1. alpha-quartz SiO2 (space group P3221), vacancy of O next to a vacancy of O, charge +1, spin 1/2, about C1 symmetry, nucleus: O with 2 Si at 1.61 to 1.64 Å, 1.64 Å from the atom with the most spin, the higher in isotropic coupling's size of 2 such: hybrid DFT (HSE06) (remark: this charge is never the stable one) isotropic hyperfine interaction with the oxygen-17 nucleus -54.4 MHz, oxygen-17 anisotropic hyperfine constant b, defined by A∥ = a + 2b -7.39 MHz, ¹⁷O C_Q -5.31 MHz, quadrupolar asymmetry parameter η_Q 0.21, integrated spin magnetization in the atom's Voronoi volume 0.053 electrons, N_s↑ − N_s↓ in the atom's PAW sphere 0.006 electrons
2. alpha-aluminum oxide, N–vacancy defect pair (N_O–Vac_O), charge 0, spin 1/2, about C1 symmetry, nucleus: O with 4 Al at 1.88 to 2.00 Å, 1.94 Å from the atom with the most spin: DD-PBE0 on HSE06 geometries isotropic hyperfine interaction with the oxygen-17 nucleus -29.3 MHz, oxygen-17 anisotropic hyperfine constant b, defined by A∥ = a + 2b -4.42 MHz, ¹⁷O C_Q 2.95 MHz, integrated spin magnetization in the atom's Voronoi volume 0.030 electrons